(11-20)-oriented WC-type NbN surface (P-6m2), 8.8 Å thick / PET-OMat-S (machine-learned potential) / surface energy: 2.71 J/m²
(100)-oriented beta-Ga2O3 surface, 12.1 Å thick / PBE / surface energy: 0.46 J/m²
C1 Ge2 Si3 (I-4m2), neutral Si vacancy (next to 2 Ge and 2 Si), 30-atom supercell / PBE / density of states within about 0.4 eV of the Fermi level: 0.052 states/eV per atom
Sc2In2GaN5 (Cm), S substituting for N (site 4 of 5), 1 in 15 / PW91 (remark: doubtful: it includes the strain energy of another functional's geometry) / substitution energy: 1.33 eV